Computed values

monoclinic AlB3N4 in Pm
functional: rev-vdW-DF2
shortest distance from Al to its first shell of neighbours: 1.821 Å
longest distance from Al to its first shell of neighbours: 1.959 Å

monoclinic AgAl3 in C2/m
functional: DFT (PBEsol)
shortest distance from Al to its first shell of neighbours: 2.737 Å
longest distance from Al to its first shell of neighbours: 2.921 Å

AlB4N5 in Cm
functional: rev-vdW-DF2
shortest distance from Al to its first shell of neighbours: 1.726 Å
longest distance from Al to its first shell of neighbours: 1.845 Å

InAl2N3 in Cm
functional: DFT (PBE)
shortest distance from Al to its first shell of neighbours: 1.860 Å
longest distance from Al to its first shell of neighbours: 1.985 Å

monoclinic Ru2Ni2CuAl5 in P2/m
functional: DFT (PBEsol)
shortest distance from Al to its first shell of neighbours: 2.473 Å
longest distance from Al to its first shell of neighbours: 3.098 Å

monoclinic Ni3Al2Sb2 in Cm
functional: DFT (PBE)
shortest distance from Al to its first shell of neighbours: 2.458 Å
longest distance from Al to its first shell of neighbours: 3.185 Å

Cu2InAlO4 in C2/m
functional: DFT (PBEsol)
shortest distance from Al to its first shell of neighbours: 1.908 Å
longest distance from Al to its first shell of neighbours: 1.973 Å

theta-Al2O3 in C2/m
functional: DFT (PBE)
shortest distance from Al to its first shell of neighbours: 1.771 Å
longest distance from Al to its first shell of neighbours: 2.022 Å

InGa2AlSb4 in Cm
functional: DFT (PBE)
shortest distance from Al to its first shell of neighbours: 2.692 Å
longest distance from Al to its first shell of neighbours: 2.727 Å

monoclinic Zn2InAl3O8 in Cm
functional: DFT (PBE)
shortest distance from Al to its first shell of neighbours: 1.827 Å
longest distance from Al to its first shell of neighbours: 2.042 Å

In2ScAlO6 in Cm
functional: DFT (PBE)
shortest distance from Al to its first shell of neighbours: 1.835 Å
longest distance from Al to its first shell of neighbours: 2.193 Å

Cs2AlGaS4 in C2
functional: DFT (r2SCAN)
shortest distance from Al to its first shell of neighbours: 2.257 Å
longest distance from Al to its first shell of neighbours: 2.259 Å

InAl3AsBi3 in Cm
functional: DFT (r2SCAN)
shortest distance from Al to its first shell of neighbours: 2.482 Å
longest distance from Al to its first shell of neighbours: 2.823 Å

monoclinic CoCu3Al8 in C2
functional: DFT (PBEsol)
shortest distance from Al to its first shell of neighbours: 2.455 Å
longest distance from Al to its first shell of neighbours: 3.164 Å

Y3In2Al2GaN8 in Cm
functional: DFT (PBEsol)
shortest distance from Al to its first shell of neighbours: 2.055 Å
longest distance from Al to its first shell of neighbours: 2.251 Å

monoclinic InAl3P2As2 in Pm
functional: DFT (PBE)
shortest distance from Al to its first shell of neighbours: 2.425 Å
longest distance from Al to its first shell of neighbours: 2.495 Å

GaAlO3 in Cm
functional: DFT (PBEsol)
shortest distance from Al to its first shell of neighbours: 1.781 Å
longest distance from Al to its first shell of neighbours: 2.004 Å

monoclinic ordered Ga0.25Al0.75N in Pm
functional: DFT (PBE)
shortest distance from Al to its first shell of neighbours: 1.889 Å
longest distance from Al to its first shell of neighbours: 1.917 Å

Sc3AlB2N6 in Cm
functional: DFT (PBE)
shortest distance from Al to its first shell of neighbours: 1.825 Å
longest distance from Al to its first shell of neighbours: 1.895 Å

monoclinic MnFeAlSb in P21
functional: DFT (PBE)
shortest distance from Al to its first shell of neighbours: 2.470 Å
longest distance from Al to its first shell of neighbours: 3.149 Å

monoclinic InAlO3 in C2/m
functional: DFT (PBEsol)
shortest distance from Al to its first shell of neighbours: 1.757 Å
longest distance from Al to its first shell of neighbours: 1.803 Å

GaAl in R-3m, +4.5% shear strain between [1-100] and [0001]
functional: DFT (PBE)
remark: doubtful
shortest distance from Al to its first shell of neighbours: 2.899 Å

monoclinic In4Al2N3P3 in Cm
functional: DFT (PBE)
shortest distance from Al to its first shell of neighbours: 1.883 Å
longest distance from Al to its first shell of neighbours: 1.995 Å

monoclinic In2GaAl2P5 in Cm
functional: DFT (PBE)
shortest distance from Al to its first shell of neighbours: 2.371 Å
longest distance from Al to its first shell of neighbours: 2.417 Å

ScGa2AlN4 in Pm
functional: DFT (PBE)
shortest distance from Al to its first shell of neighbours: 1.889 Å
longest distance from Al to its first shell of neighbours: 1.950 Å

monoclinic InAlGa2As2Bi2 in Pm
functional: DFT (PBEsol)
shortest distance from Al to its first shell of neighbours: 2.474 Å
longest distance from Al to its first shell of neighbours: 2.726 Å

Sc3InAl2N6 in C2
functional: DFT (r2SCAN)
shortest distance from Al to its first shell of neighbours: 2.074 Å
longest distance from Al to its first shell of neighbours: 2.145 Å

monoclinic YSc4AlN6 in Pm
functional: DFT (PBEsol)
shortest distance from Al to its first shell of neighbours: 2.101 Å
longest distance from Al to its first shell of neighbours: 2.163 Å

monoclinic ScIn4AlN6 in Cm
functional: DFT (PBE)
shortest distance from Al to its first shell of neighbours: 1.923 Å
longest distance from Al to its first shell of neighbours: 2.004 Å

Mg3Al2N4 in C2/c
functional: DFT (PBE)
shortest distance from Al to its first shell of neighbours: 1.873 Å
longest distance from Al to its first shell of neighbours: 1.941 Å

Ga5AlN6 in Cm
functional: DFT (PBE)
shortest distance from Al to its first shell of neighbours: 1.905 Å
longest distance from Al to its first shell of neighbours: 1.920 Å

monoclinic Al6Ga2P7N in Cm
functional: DFT (PBE)
shortest distance from Al to its first shell of neighbours: 1.953 Å